First-principles data

Crystal	Space group	lab value	Functional	Remark	Result
1T-PtS2	P-3m1	-	RPBE	it relaxed far from the starting structure	maximum phonon frequency at Γ with the non-analytical term correction 318 cm^-1
ZnMn2O4	I41/amd	-	r2SCAN+D4	with HSE06's ε∞	maximum phonon frequency at Γ with the non-analytical term correction 734 cm^-1
lithium fluoride	-	zone-centre LO phonon 663 cm⁻¹ (rock-salt, far-IR reflectance)	r2SCAN+D4	-	maximum phonon frequency at Γ with the non-analytical term correction 663 cm^-1; zone-center LO phonon frequency 663 cm^-1
rock salt lithium bromide	Fm-3m	zone-centre LO phonon 325 cm⁻¹ (NaCl type, infrared reflectivity oscillator fit)	DFT (r2SCAN)	-	maximum phonon frequency at Γ with the non-analytical term correction 334 cm^-1; zone-center LO phonon frequency 334 cm^-1
AlB2-type magnesium diboride	P6/mmm	-	BLYP	the same as without the splitting, since it is a metal in BLYP	maximum phonon frequency at Γ with the non-analytical term correction 681 cm^-1
chalcopyrite CuInS2	I-42d	-	HSE06+D3	-	maximum phonon frequency at Γ with the non-analytical term correction 366 cm^-1
hexagonal close-packed zinc	-	-	PET-OMAD, harmonic, on a structure that the potential relaxed and DFT didn't	the same as without the splitting, since it has no polar mode	maximum phonon frequency at Γ with the non-analytical term correction 159 cm^-1
fluorite cadmium fluoride	Fm-3m	zone-centre LO phonon 384 cm⁻¹ (fluorite, single crystal, 295 K)	PBE0	-	maximum phonon frequency at Γ with the non-analytical term correction 385 cm^-1; zone-center LO phonon frequency 385 cm^-1
layered perovskite strontium orthotitanate	-	-	hybrid DFT (HSE06)	-	maximum phonon frequency at Γ with the non-analytical term correction 729 cm^-1
spinel LiTi2O4	-	-	BLYP	the same as without the splitting, since it is a metal in BLYP	maximum phonon frequency at Γ with the non-analytical term correction 608 cm^-1
scheelite-type calcium molybdate	I41/a	-	r2SCAN+D3	-	maximum phonon frequency at Γ with the non-analytical term correction 921 cm^-1
zinc aluminate spinel	-	-	PBEsol, harmonic, on the crystal relaxed again in that	-	maximum phonon frequency at Γ with the non-analytical term correction 804 cm^-1